{"compound": "Mo(110), with half a layer of O in threefold hollows (2×1)", "system": "surface Mo atom (bonded to O, H and 10 Mo, and to N of the adsorbate; 1.1 Å below the adsorbate-free surface's top heavy atom) beside the adsorbed product of the step N2H4 → NHNH2* + H* (N2H4 dissociates at a bond to H), coverage 0.89 per nm²", "method": "r²SCAN+rVV10", "remark": "the product may have lower forms", "molybdenum–oxygen bond length [Å]": 2.09, "molybdenum–hydrogen bond length [Å]": 2.15, "shortest Mo–Mo bond length [Å]": 2.63, "longest Mo–Mo bond length [Å]": 3.21, "length of the Mo-N bond to the adsorbed species [Å]": 2.12}